Simulation summary

* wurtzite GaN with a Sc cation site fraction of 41.7% and every dopant column along c fully occupied, Ga₂₈Sc₂₀N₄₈ supercell, cell relaxed to zero stress, no domain walls: r2SCAN (remark: not checked against measurements) piezoelectric constant e33 1.85 C/m², piezoelectric constant e31 -0.52 C/m², piezoelectric constant e15 -0.23 C/m², piezoelectric constant e31,f of a clamped film -1.57 C/m²
* IrAl (#221), interstitial iridium (Irᵢ): r2SCAN (remark: not checked against measurements) migration volume 0.8 Å³, Vineyard attempt frequency 0.77 THz, magnitude of the saddle's imaginary frequency 1.2 THz
* beta-Si3N4 (P63/m), interstitial O, charge -1, spin 1/2, about Cs symmetry, nucleus: Si with 1 O at 1.76 Å and 4 N at 1.77 to 1.92 Å, 1.76 Å from the atom with the most spin: PBEsol on HSE06 geometries (remark: this charge is never the stable one) net spin on the atom (in its Voronoi cell) -0.008 electrons
* Nb (#229), under [100] uniaxial tensile stress: r2SCAN (remark: past the first instability in r2SCAN) strain energy (at 20% tensile strain) 247.9 meV/atom